Simulation summary

When platinum diantimonide (Pnnm) is calculated with DFT-PBEsol, the lowest zone-center optical phonon frequency (negative if imaginary) is 73.71 cm⁻¹.